{"compound": "aqueous Si-Si bond oxidation by H2O2 with added HCl in the SiH(SiH3)2-SiH3 cluster used to model silicon", "system": "one-step oxidation by 1 molar preassociated etchant with 3 added explicit waters", "method": "PBE0-D3(BJ)/SMD//B3LYP-D4", "remark": "this method missed its lab check", "Gibbs energy barrier ΔG‡ from separated reactants, Si-Si and O-O rupture with 2 Si-O bonds formed and 2 H transfers, 25 °C [kJ mol⁻¹]": 128.1}
{"compound": "the aqueous cleavage of the Mo-O bond of MoO2(OH)-OMoO2OH (a cluster model of MoO3) by acid hydrolysis with H3O⁺", "system": "no further explicit waters, etchant at 1 mol/L, hydrolysis", "method": "ωB97M-V/SMD//B3LYP-D4", "remark": "this method missed its lab check; in ωB97M-V/SMD it lies below a neighboring minimum, so is no barrier from that side; includes the metal's uptake of water; the metal may hold too few waters; with so few waters the separated reactants lie too high, so the etchant seems too reactive; forms with a further bridge, which can be much lower, were left out", "ΔG‡ (Mo–O cleavage, 25 °C, vs. separated reactants) [kJ mol⁻¹]": 41.0}
{"compound": "aqueous oxidation of the Si-H bond of Si(GeH3)3-H (a SiGe cluster model) by H2O2 with HCl", "system": "one-step oxidation by 1 molar preassociated etchant with 3 added explicit waters", "method": "ωB97M-V/C-PCM//B3LYP-D4", "remark": "this method missed its lab check; probably too high, as this functional overestimates saddles with a long O-O bond", "activation Gibbs energy ΔG‡ with respect to separated reactants, Si–O and H–O bonds forming, Si–H and O–O bonds breaking, H transfer, 25 °C [kJ mol⁻¹]": 140.1}
{"compound": "neutral Zr–O bond hydrolysis in Zr(OH)3–OZr(OH)3 (ZrO2 cluster model) in water", "system": "2 extra explicit H2O, pure water, hydrolysis reaction", "method": "ωB97M-V/SMD//B3LYP-D4", "remark": "this method missed its lab check; in ωB97M-V/SMD it lies below a neighboring minimum, so is no barrier from that side; includes the metal's uptake of water; the metal may hold too few waters; forms with a further bridge, which can be much lower, were left out", "ΔG‡ (Zr–O cleavage, 25 °C, vs. separated reactants) [kJ mol⁻¹]": -13.4}
{"compound": "oxidation of the Ge-Ge bond in the SiGe cluster model Ge(SiH3)2(OH)-GeH3 by aqueous H2O2", "system": "extra explicit H2O: 3, etchant: 1 mol/L, mechanism: one-step oxidation", "method": "PBE0-D3(BJ)/SMD//B3LYP-D4", "remark": "this method missed its lab check", "activation Gibbs energy ΔG‡ with respect to separated reactants, 2 Ge–O bonds forming as Ge–Ge and O–O bonds break, 25 °C [kJ mol⁻¹]": 138.1}
{"compound": "oxidation of the Si-Si bond in the silicon cluster model Si(SiH3)F2-SiH3 by H2O2 in aqueous solution", "system": "[etchant] = 1 mol/L, no additional explicit waters, single-step oxidation", "method": "r2SCAN-D4/SMD//B3LYP-D4", "remark": "this method missed its lab check; a closed shell was kept, though an open one is lower", "free-energy barrier relative to infinitely separated reactants, 2 Si-O bonds form, Si-Si breaks, O-O breaks, H transfer, 25 °C [kJ mol⁻¹]": 64.9}
{"compound": "aqueous cleavage of the Ga-O bond of Ga(OH)2(H2O)-OZn(OH)(H2O)2 (a cluster model of an oxide of In, Ga, Zn or Sn, such as IGZO or ITO) by OH⁻", "system": "reactants plus 3 explicit H2O, etchant conc. 1 M, hydrolysis route", "method": "ωB97M-V/SMD//B3LYP-D4", "remark": "this method missed its lab check; includes the metal's uptake of water; the metal may hold too few waters; forms with a further bridge, which can be much lower, were left out", "ΔG‡ (Ga–O cleavage, 25 °C, vs. separated reactants) [kJ mol⁻¹]": -3.4}